Computed values

r2SCAN run on TiSi2 (Fddd), N migration by the interstitial mechanism, at the highest saddle for diffusion in three dimensions, N next to 2 Si and 2 Ti finished: shortest N-Si distance = 1.71 Å, shortest N-Ti distance = 1.85 Å, distance of N from the nearest ideal Si site = 1.16 Å, length of N's hop = 1.30 Å